Formula & Symmetry & System & Functional & Remark & Result \\
\hline
disilicon dinitride oxide & Cmc21, No. 36 & Al–Al defect pair (Al_Si–Al_Si), charge 0, spin 1, about C1 symmetry, nucleus: Si with 1 O at 1.61 Å and 3 N at 1.71 to 1.73 Å, 1.73 Å from the atom with the most spin & HSE06 & the isotropic part lacks core polarization & smallest-magnitude principal value of the ²⁹Si hyperfine tensor 13.8 MHz; ²⁹Si hyperfine parameter A_2 (principal values ordered by magnitude) 14.6 MHz; ²⁹Si principal hyperfine coupling constant of largest magnitude 14.7 MHz \\
aluminum nitride & - & H–Li defect pair (H_i–Li_Al), charge 0, spin 1/2, about Cs symmetry, nucleus: N with 3 Al at 1.82 to 1.85 Å and 1 Li at 1.89 Å, 3.41 Å from the atom with the most spin, mean of 2 alike & HSE06 & - & isotropic ¹⁴N hfcc 1.31 MHz; ¹⁴N dipolar HFCC A_dip (A∥ = A_iso + 2A_dip) 1.37 MHz; ¹⁴N nuclear quadrupole coupling constant -0.58 MHz; electric field gradient asymmetry parameter 0.21; Voronoi spin population of the atom 0.024 electrons; integrated s spin density inside the atomic PAW sphere 0.001 electrons \\